Simulation summary

## delta′-niobium nitride (space group P63/mmc, hexagonal), (10-10) facet, 5.2 Å film
DFT (PBE) results
work function: 3.5 eV
lab value: NbN (phase not stated): work function = 3.92 eV

## InSn, (010)-oriented film, about 10 Å thick ({110} on the underlying cubic axes), with Al for the outermost In
DFT (PBEsol) results
work function: 4.1 eV